{"compound": "CoTeI", "system": "neutral I vacancy (V(I)) in a sheet, pure-element reservoirs, 36-atom supercell", "method": "r2SCAN", "energy of formation [eV]": 1.8}
{"compound": "Ba2YZrO6", "space_group": "C2/m", "system": "neutral O vacancy (5-fold site), 30-atom cell", "method": "PBEsol", "near-Fermi-level density of states (DOS, window half-width ≈ 0.4 eV) [states/eV per atom]": 0.645}
{"compound": "RbCaCl3", "space_group": "R3c", "system": "neutral Rb interstitial, 30-atom cell", "method": "HSE06", "calculated largest energy gap near the Fermi level [eV]": 6.420, "calculated ε(lowest unoccupied) − ε(highest occupied) [eV]": 0.000}
{"compound": "BaMg2AgGa", "space_group": "I4mm", "system": "Sr substituting for Ba, 1 in 5", "method": "HSE06", "near-Fermi-level density of states (DOS, window half-width ≈ 0.4 eV) [states/eV per atom]": 0.501}
{"compound": "half-Heusler MgPdSb", "system": "Sn atom occupying a Sb lattice site (Sn(Sb)), 7.69% Sn doping", "method": "PBEsol", "near-Fermi-level density of states (DOS, window half-width ≈ 0.4 eV) [states/eV per atom]": 0.393}
{"compound": "InAl₄PAs₄", "space_group": "Cm, monoclinic", "method": "PET-OMAD-S+D3(BJ) (machine-learned potential)", "Hill shear modulus [GPa]": 34.17, "Hill-averaged Young's modulus [GPa]": 88.50, "ν (Hill average)": 0.295, "theoretical Vickers hardness (Hv, empirical model) [GPa]": 5.159, "polycrystalline longitudinal sound velocity [km/s]": 5.383, "polycrystalline shear wave velocity [km/s]": 2.902}
{"compound": "MgPd₃O₆", "space_group": "Cmmm, orthorhombic", "system": "neutral Mg vacancy (V(Mg)), 40 atoms per supercell", "method": "PBEsol", "remark": "doubtful: the moment doesn't fit the electron count, so bands are partly filled on this k-mesh", "total spin moment per cell [Bohr magnetons]": 0.812, "maximum local spin moment [Bohr magnetons]": 0.080}
{"compound": "PtNiF₂ (112̄0) surface", "space_group": "R3̄m, rhombohedral", "system": "d_slab = 7.0 Å", "method": "r2SCAN", "remark": "doubtful", "near-Fermi-level density of states (DOS, window half-width ≈ 0.2 eV) [states/eV per atom]": 0.403, "spin polarisation near the Fermi level [%]": -88.40}
{"compound": "Y₃BiMo₄N₁₂", "space_group": "C2, monoclinic", "method": "r2SCAN", "reciprocal of the direction-averaged inverse hole effective mass [m_e]": 1.613, "median energy of optical transitions [eV]": 4.791, "mixing enthalpy with respect to C2/c YMoN₃ and C2/c BiMoN₃ [meV atom⁻¹]": 14.45}
{"compound": "CaCu₂Al₂", "space_group": "I4/mmm, tetragonal", "system": "neutral Al vacancy (V(Al)) (4-fold site), pure-element reservoirs, 30-atom supercell", "method": "HSE06", "remark": "doubtful: it includes the strain energy of another functional's geometry", "energy of formation [eV]": 1.5}
{"compound": "Sc4Ru2PdGa", "space_group": "R-3m", "system": "Cu substituting for Ru, 1 in 8", "method": "r2SCAN+D3(BJ)", "near-Fermi-level density of states (DOS, window half-width ≈ 0.4 eV) [states/eV per atom]": 0.476}
{"compound": "Ga₈PGeAs₅Sb", "space_group": "P1, triclinic", "system": "middle pair", "method": "PBEsol", "remark": "doubtful: the reference from which the result counts may be unsound", "energy change ΔE on forming the pair from isolated defects [eV]": 0.055}
{"compound": "GaAl₃B₄N₈", "space_group": "Cm, monoclinic", "method": "r2SCAN", "length of lattice vector a [Å]": 19.23, "unit-cell parameter b [Å]": 2.844, "lattice constant c [Å]": 4.981}
{"compound": "2H-tin disulfide", "space_group": "P3̄m1, trigonal", "system": "Cd atom occupying a Sn lattice site (Cd(Sn)), 1 out of 9", "method": "r2SCAN+rVV10", "substitution energy E_sub [eV]": 2.1}
{"compound": "KRuO₃", "space_group": "R3̄, rhombohedral", "system": "neutral Ru vacancy (V(Ru)), 70 atoms per supercell", "method": "r2SCAN", "remark": "doubtful: the cells may differ in a second way, such as a distortion that only some of them made, so their differences needn't come from the stated change", "average outward breathing displacement of the defect's nearest neighbours [Å]": 0.399, "maximum atomic displacement in the host lattice [Å]": 0.628}
{"compound": "TiGe3O8", "space_group": "P2/m", "system": "neutral O vacancy (site 4 of 4), 48-atom cell, from the pure elements", "method": "HSE06", "remark": "doubtful: it includes the strain energy of another functional's geometry", "energy of formation [eV]": 5.2}